Calculated properties

a mean-field microkinetic model on optB88-vdW//rev-vdW-DF2 (worse than guessing on published processes) run on thermal ALD of Ir on Ir(100) from Ir(hfac)(CO)2, then NH3, doses: 10 Pa for 2 s then 100 Pa for 10 s, with 5 s purges, hfac: hexafluoroacetylacetonate (remark: this model missed its lab check; the model has no sink for the precursor's carbon, so any that stays limits growth; no growth of Ir, with solid C favoured; that may be false, as this functional puts deposition too far uphill; the cycles swing, perhaps falsely, and their mean is taken) finished: net number of Ir atoms deposited per unit area per cycle at 300 °C = 0.079 atoms/nm²